DFT results

[r²SCAN+rVV10] alpha-cristobalite SiO2 (101) surface carrying 4.9 × 10¹⁴ single silanols/cm², band of the symmetric C-H stretch of CH3 bonded to C (mixed with the antisymmetric C-H stretch of CH2 bonded to C and N; 3 modes per cell) at the reacting site after the step O-H* + Hf(NEtMe)4 → O-Hf(NEtMe)3* + HNEtMe, 1.6 nm² surface cell (remark: the product may have lower forms): mean length of the stretching bonds = 1.094 Å, Cartesian force constant between the bond's two atoms (along the bond) = 29.6 eV/Å²